Calculated properties

Tl2CaO2 (space group R-3m) by r2SCAN+rVV10 → energy separation between the two highest valence bands 0.88 eV
Sr3Lu4O9 (space group R32) by DFT (r2SCAN) → energy separation between the two highest valence bands 0.06 eV
Ge2BrCl3 (space group C2/m) by r2SCAN+rVV10 → energy separation between the two highest valence bands 0.09 eV
K3Se2S (space group P-62m) by r2SCAN+rVV10 → energy separation between the two highest valence bands 0.00 eV
SrIn2I4 (space group C2/m) by r2SCAN+rVV10 → energy separation between the two highest valence bands 0.70 eV
Ra2RhNbO6 (space group Fm-3m) by DFT (r2SCAN) → energy separation between the two highest valence bands 0.00 eV
CsTlSO4 (space group Cmcm) by DFT (r2SCAN) → energy separation between the two highest valence bands 0.42 eV
Ga2AlN3 (space group Imm2) by DFT (r2SCAN) → energy separation between the two highest valence bands 0.00 eV
NaPbCl3 (space group Cmcm) by r2SCAN+rVV10 → energy separation between the two highest valence bands 0.51 eV
Rb2PoTe3O12 (space group R-3m) by DFT (r2SCAN) → energy separation between the two highest valence bands 0.68 eV
PdP2O6 (space group C2/c) by DFT (r2SCAN) → energy separation between the two highest valence bands 0.00 eV
Fr2KGa9 (space group I-4m2) by DFT (r2SCAN) → energy separation between the two highest valence bands 0.47 eV